First-principles data

## Pd12Ca2Si7 (P-3, #147)
r2SCAN results
formation enthalpy: -0.76 eV/atom

## LaLiTe (P-6m2, #187)
r2SCAN+rVV10 results
formation enthalpy: -1.22 eV/atom

## Pb2AsI (R-3m, #166)
r2SCAN+rVV10 results
minimum lead–arsenic bond distance d_min: 2.97 Å
minimum lead–iodine bond distance d_min: 3.46 Å

## IrRhBaB2 (I-4m2, #119)
r2SCAN results
calculated fundamental gap including spin–orbit effects: 0.00 eV